At the MACE-MPA-0 (machine-learned potential) level, the (100) surface of PdSe2 (Pa-3) (9.3 Å film) shows a specific surface energy of 0.19 J m⁻².
According to WC, a (110) slab of α′-CoFe (6.0 Å thick) (remark: doubtful: it includes the strain energy of another functional's geometry) has a specific surface energy of 2.87 J m⁻².
At the DFT-r2SCAN level, a (110) slab of zinc-blende AlP (#216) (9.7 Å thick) (remark: doubtful: it includes the strain energy of another functional's geometry) shows a specific surface energy of 1.05 J m⁻².
At the SevenNet-0 (machine-learned potential) level, a (010) slab of orthorhombic CoCuAl2 (#26) (15.3 Å thick) shows a specific surface energy of 1.61 J m⁻².
At the DFT-PBEsol level, the (100) surface of Cs2CuNbSe4 (Fddd) (4.3 Å film) shows a specific surface energy of 0.87 J m⁻².
According to DFT-PBEsol, a (010) slab of orthorhombic Pb2ZrTiO6 (#38) (12.0 Å thick) has a specific surface energy of 0.82 J m⁻².
At the MACE-MPA-0 (machine-learned potential) level, the (110) surface of orthorhombic tridymite (SiO2) (C2221) (4.4 Å film) shows a specific surface energy of 0.57 J m⁻². In the lab, SiO2 (phase not stated) shows a mean surface energy of 0.3 J/m².
According to PET-OMAD-S (machine-learned potential), a (010) slab of C54 TiGe2 (#70) (10.8 Å thick) has a specific surface energy of 1.58 J m⁻².
At the DFT-PBEsol level, the (010) surface of AgCu4Al5 (Cm) (4.1 Å film) shows a specific surface energy of 1.34 J m⁻².
At the MACE-MPA-0 (machine-learned potential) level, a (001) slab of orthorhombic BaSn (#63) (9.5 Å thick) shows a specific surface energy of 0.46 J m⁻².
According to DFT-PBE, a (100) slab of orthorhombic Lu2Al2GeSi (#44) (7.9 Å thick) (remark: doubtful: it includes the strain energy of another functional's geometry) has a specific surface energy of 1.08 J m⁻².
At the DFT-r2SCAN level, a (111) slab of auricupride (AuCu3) (12.9 Å thick) shows a specific surface energy of 1.31 J m⁻².